Simulation summary

Mo2O3 (R-3c) / r²SCAN+U / ρ: 6.62 g cm⁻³ / energy above the convex hull of competing phases: -79 meV/atom
RbB(OH)4 (I-4) / r²SCAN+rVV10 / ρ: 2.72 g cm⁻³ / energy above the convex hull of competing phases: 10 meV/atom / atomization energy per atom: 4.45 eV atom⁻¹